Cu2Ag2Al (I4/mmm) by r²SCAN -> heat of formation -0.07 eV per atom
tetragonal Rh2LaGe2 (I4/mmm) by r²SCAN -> heat of formation -0.97 eV per atom
orthorhombic ZrTiBa2O6 (Amm2) by r²SCAN -> heat of formation -3.55 eV per atom
trigonal Ca2SrTe3 (P-3m1) by MACE-MPA-0+D3(BJ) (machine-learned potential) -> heat of formation -1.72 eV per atom
rhombohedral ZnHg2Cd2Se5 (R3m) by SCAN+rVV10 (remark: doubtful: it includes the strain energy of another functional's geometry) -> heat of formation -0.47 eV per atom
trigonal MoWSi2C4 (P3m1) by rev-vdW-DF2 (remark: doubtful: it includes the strain energy of another functional's geometry) -> heat of formation 0.17 eV per atom
orthorhombic BeSiAs2 (Pna21) by GGA-PBEsol -> heat of formation -0.20 eV per atom
B3Al2N3P2 (R3m) by PET-OMat-S (machine-learned potential) -> heat of formation -0.40 eV per atom
V4AlSnC2 (P-6m2) by PET-MAD-S 1.6 (machine-learned potential) -> heat of formation -0.49 eV per atom
orthorhombic InNi5 (Cmmm) by r²SCAN -> heat of formation 0.00 eV per atom
tetragonal GaScLi2Se4 (I-4) by AM05 (remark: doubtful: it includes the strain energy of another functional's geometry) -> heat of formation -1.11 eV per atom
orthorhombic V2ZrTaN4 (Pmm2) by MACE-MPA-0 (machine-learned potential) -> heat of formation -1.03 eV per atom
orthorhombic CuRhWNb (Pmm2) by HSE (remark: doubtful: it includes the strain energy of another functional's geometry) -> heat of formation -0.03 eV per atom
monoclinic AlInLi2Se2S2 (C2) by r²SCAN -> heat of formation -1.24 eV per atom
monoclinic AgCu2Au3 (C2/m) by r²SCAN -> heat of formation -0.03 eV per atom
tetragonal Mg4SSe2Te (P-4m2) by PET-MAD-S 1.6 (machine-learned potential) -> heat of formation -1.41 eV per atom